First-principles data

Calculations on a substitutional B impurity at the Mg site in magnesium oxide (Fm-3m) (q = -1, B displaced from the lattice site after relaxation) with r2SCAN + T-matrix (remark: not checked against measurements; the defect's scattering is probably a little low; a weak resonance can come from the cell's size) yield a resonance frequency for phonon scattering of 4.7 THz.
With HSE06 on r2SCAN geometries, we obtain for an In atom (neighbours O at 2.06, 2.07, 2.13, 2.20 and 2.40 Å; nearest metal Ga at 3.14 Å; 5.38 Å from the defect) at an O vacancy holding one H (charge 0; as H on metal; the missing O was bonded to 1 In, 1 Ga and 2 Zn; nearest metals Ga at 1.9 Å, Zn at 2.0 Å, In at 2.2 Å, Zn at 2.7 Å and Ga at 3.5 Å) in amorphous InGaZnO4 of low density (5.53 g/cm³) (remark: a learned potential made the glass; it may ionize in a larger cell; this form is never the stable one in HSE06) a s contribution to the local spin moment in the PAW sphere of 0.006 electrons, a np↑ − np↓ within the atomic PAW sphere of 0.002 electrons and a net spin of d character in the atom's projector augmented-wave sphere of 0.000 electrons.
Calculations on V_OH defect (one H inside an O vacancy) in a-In-Ga-Zn-O with In:Ga:Zn = 1:1:2 (averaged across sites, EF at the CBM, relative to half the O2 and half the H2 energies) with HISS (remark: a learned potential made the glass; not checked against measurements) yield a ΔEf (charge +1) of 3.83 eV.
Calculations on Si0.5Ge0.5(100)-(2×1), with one H on each dimer atom, after replacing 3.3 H per nm² by I (1.23 nm² cell) with r2SCAN+rVV10 (remark: from a provisional projection; one random arrangement of the alloy) yield a mean ICOHP per I–Ge bond, added I with 1 Ge neighbours of -5.00 eV and an average I–Ge ICOBI of added I atoms coordinated to 1 Ge of 0.93.